Mg2AsCl (R3m, rhombohedral), (11-20) surface plane, d_slab = 8.7 Å
functional: DFT-PBEsol
electron affinity: 4.42 eV